Computed values

LAK on r2SCAN geometries gives an O atom (bonded to 1 In and 2 Ga; to 2 Ga without the defect; 2.63 Å from the defect) at interstitial H (charge -1; as H on metal; nearest metals Ga at 1.5 Å, Ga at 1.9 Å, Ga at 2.8 Å, In at 3.0 Å and Ga at 3.1 Å) in amorphous In-Ga oxide (In:Ga = 1:2) (remark: such values missed their lab check; a learned potential made the glass; usually not the lowest form at this charge; the sign means little, as η is near 1) a ¹⁷O NMR quadrupolar coupling parameter C_Q of 5.07 MHz.

r²SCAN gives an O atom (bonded to 4 In; 3.38 Å from the defect) (the higher in coupling of 2 such) at interstitial H (charge +1; as a hydroxyl; nearest metals Zn at 2.4 Å, In at 2.6 Å, In at 2.7 Å, In at 3.0 Å and In at 3.1 Å) in amorphous ternary oxide containing indium and zinc in a mole ratio of 5 to 1 (remark: such values missed their lab check; a learned potential made the glass; the sign means little, as η is near 1) a ¹⁷O NMR quadrupolar coupling parameter C_Q of 1.74 MHz and an electric-field-gradient (EFG) asymmetry η of 0.99.

HSE06 on r2SCAN geometries gives an O atom (bonded to 1 Ga and 3 Zn at 1.84 to 2.37 Å) in amorphous ternary oxide containing gallium and zinc in a mole ratio of 1 to 5 (non-defective cell, melt-quench realization 3) (remark: such values missed their lab check; a learned potential made the glass) a ¹⁷O NMR quadrupolar coupling parameter C_Q of 3.42 MHz.

r²SCAN predicts that an O atom (bonded to 1 In and 2 Ga; 3.82 Å from the defect) at an O vacancy (charge 0; the missing O was bonded to 1 In and 2 Ga; nearest metals In at 1.7 Å, Ga at 1.8 Å, Ga at 2.6 Å, Ga at 3.1 Å and In at 3.8 Å) in amorphous multicomponent oxide with In, Ga and Zn cations in a mole ratio of 3:2:1 (remark: such values missed their lab check; a learned potential made the glass) has a ¹⁷O NMR quadrupolar coupling parameter C_Q of 6.02 MHz and an electric-field-gradient (EFG) asymmetry η of 0.11.

HSE06 on r2SCAN geometries gives an O atom (bonded to 1 In and 2 Ga at 1.85 to 2.14 Å) in amorphous In-Ga-Zn oxide (In:Ga:Zn = 1:4:1) (defect-free, quenched sample 6) (remark: such values missed their lab check; a learned potential made the glass) a ¹⁷O NMR quadrupolar coupling parameter C_Q of 5.40 MHz.

r²SCAN gives an O atom (bonded to 3 Ga; 3.97 Å from the defect) at an O vacancy (charge 0; the missing O was bonded to 2 Ga and 2 Zn; nearest metals Zn at 1.6 Å, Zn at 1.6 Å, Ga at 1.9 Å, Ga at 2.5 Å and Ga at 3.5 Å) in amorphous ternary oxide containing gallium and zinc in a mole ratio of 2 to 1 (remark: such values missed their lab check; a learned potential made the glass) a ¹⁷O NMR quadrupolar coupling parameter C_Q of 5.29 MHz and an electric-field-gradient (EFG) asymmetry η of 0.41.

HSE06 on r2SCAN geometries predicts that an O atom (bonded to 3 Ga; 2.80 Å from the defect) at interstitial H (charge -1; as H on metal; nearest metals Ga at 1.6 Å, Ga at 1.8 Å, Ga at 2.8 Å, Ga at 2.8 Å and Ga at 3.0 Å) in Ga₂O₃ with an amorphous structure (remark: such values missed their lab check; a learned potential made the glass; usually not the lowest form at this charge; includes a lasting rearrangement of the glass) has a ¹⁷O NMR quadrupolar coupling parameter C_Q of 5.08 MHz.

HSE06 on r2SCAN geometries gives an O atom (bonded to 1 In, 1 Ga and 1 Zn at 1.86 to 2.03 Å) in amorphous In-Ga-Zn oxide (In:Ga:Zn = 1:1:4) (defect-free, quenched sample 5) (remark: such values missed their lab check; a learned potential made the glass) a ¹⁷O NMR quadrupolar coupling parameter C_Q of 4.76 MHz.